bare β-Mo2N(001), etch step *NH2 + *NH → *N + NH3(g) (NH3 forming from NH2 and a neighbouring NH; once the site has reacted with 3 HBr), 1.44 nm² cell by transition-state theory on r2SCAN+rVV10 (remark: not checked against measurements; other bonds change too; r2SCAN+rVV10's magnetism here may be an artefact; the initial surface may have a lower form; the surface is metastable, as it has a lower form) → base-10 logarithm of the rate constant over the barrier, in s⁻¹, at 25 °C -15.4, base-10 logarithm of the rate constant over the barrier, in s⁻¹, at 250 °C -3.1, base-10 logarithm of the rate constant over the barrier, in s⁻¹, at 600 °C 3.6
α-cristobalite SiO2(101) with single silanols (one OH per surface Si) at 4.9 per nm², reaction O-Ni(dmap)* + H2O → O-Ni(OH)* + Hdmap (co-reactant's ligand exchange; following O-H* + Ni(dmap)2 → O-Ni(dmap)* + Hdmap; the grafted Ni is bonded to one O of the surface; dmap = 1-dimethylamino-2-propoxo), A = 1.63 nm² per surface cell by transition-state theory on rev-vdW-DF2//r2SCAN+rVV10 (remark: r2SCAN+rVV10 missed its lab check on barriers; a higher saddle may lie on the way; the products lie above the transition state; the reference surface isn't in its lowest form; the reference surface relaxed to a lower form) → log10 of the rate constant in s⁻¹ from the adsorbed state at 100 °C 6.9, log10 of the rate constant in s⁻¹ from the adsorbed state at 200 °C 8.1, log10 of the rate constant in s⁻¹ from the adsorbed state at 300 °C 8.9, log10 of the rate constant in s⁻¹ from the adsorbed state at 400 °C 9.4
otherwise clean Si(001)-2×1, reaction AlCl2* → AlCl* + Cl* (decomposition of an adsorbed fragment; the group's Cl moves to a surface Si atom that is three or more bonds from its site) at neighbouring atoms of two dimers in one row (Si-AlCl2 and Si-Cl), 2.36 nm² cell by transition-state theory on RPBE//r2SCAN+rVV10 (remark: r2SCAN+rVV10 missed its lab check on barriers; a higher saddle may lie on the way; the surface rearranged as it relaxed) → log10 of the first-order rate constant for barrier crossing in 1/s at 400 °C 10.9, log10 of the first-order rate constant for barrier crossing in 1/s at 600 °C 11.2, log10 of the first-order rate constant for barrier crossing in 1/s at 800 °C 11.3, log10 of the first-order rate constant for barrier crossing in 1/s at 1000 °C 11.4
hydroxylated monoclinic ZrO2(001), with 7.5 bridging OH per nm², reaction O-Zr(NMe2)3* + H2O → O-Zr(NMe2)2(OH)* + HNMe2 (co-reactant's ligand exchange; following O-H* + Zr(NMe2)4 → O-Zr(NMe2)3* + HNMe2; the grafted Zr is bonded to two O and one OH of the surface), 1.07 nm² cell by transition-state theory on HSE06-D3(BJ)//r2SCAN+rVV10 (remark: r2SCAN+rVV10 missed its lab check on barriers; a higher saddle may lie on the way; a lower path may exist; the barrier may be largely the molecule's release from another site) → log10 of the rate constant (s⁻¹) for reaction from the adsorbed state at 300 °C 7.1, log10 of the rate constant (s⁻¹) for reaction from the adsorbed state at 400 °C 7.9
a-Si2N2O (1.7 NH2 nm⁻², 3.4 OH nm⁻², 3.4 NH nm⁻²), etch step (*N)(*O)2Si(NH2) + HF(g) + NH3(g) → (*O)2SiF(NH2) + *NH + NH3(g) (HF breaking the Si-N back bond, with NH3 as the proton's relay), at the silicon atom that originally has 1.63 and 1.64 Å Si-O bonds and 1.71 and 1.72 Å Si-N bonds, losing the 1.72 Å bond, 1.18 nm² per cell by transition-state theory on rev-vdW-DF2//r2SCAN+rVV10 (remark: r2SCAN+rVV10 missed its lab check on barriers; a higher saddle may lie on the way; a proton is already shared or passed in the adsorbed state; its edge-sharing tetrahedra may be unusually reactive; one patch of a glass that a learned potential made; one site of one small amorphous model; other bonds change too; the surface is metastable, as it has a lower form) → log10 of the rate constant in s⁻¹ for reaction from the adsorbed state at 25 °C -8.3, log10 of the rate constant in s⁻¹ for reaction from the adsorbed state at 250 °C 1.1, log10 of the rate constant in s⁻¹ for reaction from the adsorbed state at 600 °C 6.2
clean Si(001)-2×1, reaction Bi (second layer) + Si (top layer) → Bi (top layer) + Si (second layer) (direct exchange between the top two layers; the two bonded atoms swap places directly, with no adatom or vacancy to help), 2.36 nm² cell by transition-state theory on HSE06-D3(BJ)//r2SCAN+rVV10 (remark: not checked against measurements; its electronic state is in doubt) → log10 k_int (k_int in s⁻¹, from an intermediate) at 400 °C 7.0, log10 k_int (k_int in s⁻¹, from an intermediate) at 600 °C 8.5, log10 k_int (k_int in s⁻¹, from an intermediate) at 800 °C 9.4, log10 k_int (k_int in s⁻¹, from an intermediate) at 1000 °C 10.0
NH2/NH-terminated β-Si3N4(0001) (6.0 NH2/nm², 6.0 NH/nm²), etch step (*N)2(*NH)Si(SH) + HF(g) + H2O(g) → (*N)2SiF(SH) + *NH2 + H2O(g) (HF breaking the Si-N back bond (to *NH), with H2O as the proton's relay), simulation cell of 1.50 nm² by transition-state theory on HSE06-D3(BJ)//r2SCAN+rVV10 (remark: r2SCAN+rVV10 missed its lab check on barriers; a higher saddle may lie on the way; a proton is already shared or passed in the adsorbed state; the path runs on past a lower adduct; the products lie above the transition state) → log10 of the rate constant in s⁻¹ for reaction from the adsorbed state at 25 °C -25.8, log10 of the rate constant in s⁻¹ for reaction from the adsorbed state at 250 °C -9.3, log10 of the rate constant in s⁻¹ for reaction from the adsorbed state at 600 °C -0.6
(10-10)-oriented AlN functionalized with a single NH2 at every surface Al site and a single H at every surface N site, reaction N-AlMe2* + H → N-AlMe(CH2)* + H2 (hydrogen abstraction by a radical; following N-H* + AlMe3 → N-AlMe2* + CH4; the grafted Al is bonded to one N and one NH2 of the surface), in-plane supercell area of 0.93 nm² by transition-state theory on r2SCAN+rVV10 (remark: not checked against measurements) → log10 of the rate constant (s⁻¹) for reaction from the adsorbed state at 300 °C 11.5, log10 of the rate constant (s⁻¹) for reaction from the adsorbed state at 400 °C 11.8
bare amorphous InGaZnO4, reaction TiCl4 → TiCl3* + Cl* (dissociative adsorption), 1.16 nm² cell by transition-state theory on rev-vdW-DF2//r2SCAN+rVV10 (remark: r2SCAN+rVV10 missed its lab check on barriers; a lower path may exist; one patch of a glass that a learned potential made) → log10 of the rate constant (s⁻¹) for reaction from the adsorbed state at 100 °C 7.7, log10 of the rate constant (s⁻¹) for reaction from the adsorbed state at 200 °C 8.7, log10 of the rate constant (s⁻¹) for reaction from the adsorbed state at 300 °C 9.4, log10 of the rate constant (s⁻¹) for reaction from the adsorbed state at 400 °C 9.8
otherwise clean AlAs(110) surface, reaction Al(CH3)2* → AlCH3* + CH3* (decomposition of an adsorbed fragment; the group's CH3 moves to a surface Al atom that is bonded to its site, and its Al atom bonds to a surface As atom that is two bonds from its site) at two bonded surface atoms (Al-CH3 and As-Al(CH3)2), A = 1.36 nm² per surface cell by transition-state theory on RPBE//r2SCAN+rVV10 (remark: r2SCAN+rVV10 missed its lab check on barriers; the surface rearranged as it relaxed; this method's largest rise lies between other states) → log10[k(400 °C)/s⁻¹], starting from the first state of the path 11.7, log10[k(550 °C)/s⁻¹], starting from the first state of the path 12.0, log10[k(700 °C)/s⁻¹], starting from the first state of the path 12.2
amorphous Al2O3 with 7.2 F/nm², ligand transfer F* + Ga(NMe2)3 → NMe2* + GaF(NMe2)2, which hands NMe2 to a top Al atom (originally bonded to 2 O and 2 F), surface area of 1.11 nm² per cell by transition-state theory on HSE06-D3(BJ)//r2SCAN+rVV10 (remark: r2SCAN+rVV10 missed its lab check on barriers; a higher saddle may lie on the way; one patch of a glass that a learned potential made; the products lie above the transition state; the surface is metastable, as it has a lower form) → log10 of the rate constant (s⁻¹) from the adsorbed state at 150 °C -3.1, log10 of the rate constant (s⁻¹) from the adsorbed state at 250 °C -0.4, log10 of the rate constant (s⁻¹) from the adsorbed state at 350 °C 1.5
otherwise clean AlSb(110) surface, reaction C2H5* + H* → C2H6(g) (recombinative desorption) at two top atoms that face each other across a trough (Al-C2H5 and Sb-H), A = 1.61 nm² per surface cell by transition-state theory on r2SCAN+rVV10 (remark: this method missed its lab check on barriers) → log k (base 10, s⁻¹), 400 °C 6.1, log k (base 10, s⁻¹), 550 °C 7.3, log k (base 10, s⁻¹), 700 °C 8.1
uncovered amorphous HfO2 surface, etch step Br2(g) → Br (on 1 Hf and 1 O) + Br (on 1 Hf) (Br2 breaking its Br-Br bond), surface area of 1.19 nm² per cell by transition-state theory on HSE06-D3(BJ)//r2SCAN+rVV10 (remark: not checked against measurements; a lower path may exist; one patch of a glass that a learned potential made) → lg k from the beginning of the path, k in s⁻¹, at 25 °C 11.4, lg k from the beginning of the path, k in s⁻¹, at 250 °C 11.9, lg k from the beginning of the path, k in s⁻¹, at 600 °C 12.1
Cl-terminated Si(001)-(2×1) with one subsurface P atom directly below the reaction site, reaction SiCl2(g) + Cl* → SiCl3* (insertion in a surface bond) at a surface Si atom, A = 2.36 nm² per surface cell by transition-state theory on HSE06-D3(BJ)//r2SCAN+rVV10 (remark: not checked against measurements; its electronic state is in doubt; this method's largest rise lies between other states) → log10[k(400 °C)/s⁻¹], starting from the first state of the path 10.6, log10[k(600 °C)/s⁻¹], starting from the first state of the path 10.8
hydroxylated rutile SnO2(110), with 4.7 terminal OH and 4.7 bridging OH per nm², reaction O-ZnMe* + H2O → O-Zn(OH)* + CH4 (co-reactant's ligand exchange; following O-H* + ZnMe2 → O-ZnMe* + CH4; the grafted Zn is bonded to one O and one OH of the surface), 1.29 nm² cell by transition-state theory on RPBE//r2SCAN+rVV10 (remark: r2SCAN+rVV10 missed its lab check on barriers; sensitive to the slab's thickness) → log10 of the rate constant in s⁻¹ from the adsorbed state at 300 °C 2.8
pristine Pt(111) surface, reaction Et* + H* → C2H6 (ligand's removal by adsorbed hydrogen; following C2H6 → Et* + H*), A = 1.07 nm² per surface cell by transition-state theory on rev-vdW-DF2//r2SCAN+rVV10 (remark: not checked against measurements; its electronic state is in doubt) → log k (base 10, s⁻¹), 100 °C 2.3, log k (base 10, s⁻¹), 200 °C 4.6, log k (base 10, s⁻¹), 300 °C 6.1, log k (base 10, s⁻¹), 400 °C 7.2
bare wurtzite ZnO(10-10), ligand transfer O* + PF5 → O-PF4* + F*, which hands F to a top Zn atom (originally bonded to 3 O), 1.34 nm² cell by transition-state theory on r2SCAN+rVV10 (remark: not checked against measurements) → log10 of the rate constant (s⁻¹) from the adsorbed state at 150 °C 7.7, log10 of the rate constant (s⁻¹) from the adsorbed state at 250 °C 8.8, log10 of the rate constant (s⁻¹) from the adsorbed state at 350 °C 9.5
Ge(100) (2×1) dimer surface, one SH and one H per dimer, SH on the same-side atom of successive dimers, reaction S-H* + AlMe3 → S-AlMe2* + CH4 (first ligand exchange), A = 1.28 nm² per surface cell by transition-state theory on ωB97M-V//r2SCAN+rVV10 (remark: r2SCAN+rVV10 missed its lab check on barriers) → log10 of the rate constant in s⁻¹ from the adsorbed state at 300 °C 6.5, log10 of the rate constant in s⁻¹ from the adsorbed state at 400 °C 7.4
clean InN(0001)-2×2 with In adatoms, reaction PH3(g) → PH2* + H* (dissociative adsorption; PH2 goes to the In rest atom and H to the In adatom) at an adatom and the nearest rest atom (bare In and bare In), 1.30 nm² cell by transition-state theory on RPBE//r2SCAN+rVV10 (remark: r2SCAN+rVV10 missed its lab check on barriers; its electronic state is in doubt; the surface has already gained unpaired spins) → log10 of the rate constant in s⁻¹ from the adsorbed state at 400 °C 8.2
otherwise bare β2(2×4)-reconstructed GaAs(001) surface, reaction AsHC(CH3)3* → AsH* + H* + CH2C(CH3)2(g) (β-hydride elimination; the group's β H atom goes to a surface Ga atom that is two bonds from its site) at a threefold atom at the trench's edge and the dimer atom that it bears (Ga-AsHC(CH3)3 and As-H), A = 2.55 nm² per surface cell by transition-state theory on r2SCAN+rVV10 (remark: not checked against measurements; a lower path may exist; the reference surface relaxed to a lower form) → log k (base 10, s⁻¹), 400 °C -5.6, log k (base 10, s⁻¹), 550 °C -2.1, log k (base 10, s⁻¹), 700 °C 0.3
hydroxylated bixbyite Y2O3(111) with 3.1×10¹⁴ cm⁻² bridging OH groups, reaction O-H* + WF6 → O-WF5* + HF (first ligand exchange), A = 1.94 nm² per surface cell by transition-state theory on rev-vdW-DF2//r2SCAN+rVV10 (remark: r2SCAN+rVV10 missed its lab check on barriers; a higher saddle may lie on the way; a more strongly bound state lies off this path; other bonds change too) → log10 of the rate constant in s⁻¹ from the adsorbed state at 100 °C -6.8, log10 of the rate constant in s⁻¹ from the adsorbed state at 200 °C -2.7, log10 of the rate constant in s⁻¹ from the adsorbed state at 300 °C -0.1, log10 of the rate constant in s⁻¹ from the adsorbed state at 400 °C 1.8
β-ZrF4(100) bearing one additional ZrF4 unit, ligand transfer F* + Si(CH3)4 → CH3* + SiF(CH3)3, which hands CH3 to the added Zr atom (originally bonded to 6 F), surface area of 1.54 nm² per cell by transition-state theory on ωB97M-V//r2SCAN+rVV10 (remark: r2SCAN+rVV10 missed its lab check on barriers; a lower path may exist) → log10 of the rate constant (s⁻¹) from the adsorbed state at 150 °C -7.1, log10 of the rate constant (s⁻¹) from the adsorbed state at 250 °C -3.6, log10 of the rate constant (s⁻¹) from the adsorbed state at 350 °C -1.2
pristine Ag(111) surface, reaction ZnEt2 → ZnEt* + Et* (dissociative adsorption), A = 1.15 nm² per surface cell by transition-state theory on r2SCAN+rVV10 (remark: this method missed its lab check on barriers) → log10 of the rate constant in s⁻¹ from the adsorbed state at 100 °C 7.0, log10 of the rate constant in s⁻¹ from the adsorbed state at 200 °C 8.1, log10 of the rate constant in s⁻¹ from the adsorbed state at 300 °C 8.9, log10 of the rate constant in s⁻¹ from the adsorbed state at 400 °C 9.4
H-terminated 3C-SiC(001)-(2×1), reaction Al(CH3)3(g) + H* → Al(CH3)2* + CH4(g) (exchange with a surface group; the two bonds swap partners) at a surface Si atom, A = 1.52 nm² per surface cell by transition-state theory on ωB97M-V//r2SCAN+rVV10 (remark: not checked against measurements) → log10 of the rate constant in s⁻¹ from the adsorbed state at 1100 °C 6.9, log10 of the rate constant in s⁻¹ from the adsorbed state at 1350 °C 7.8, log10 of the rate constant in s⁻¹ from the adsorbed state at 1600 °C 8.5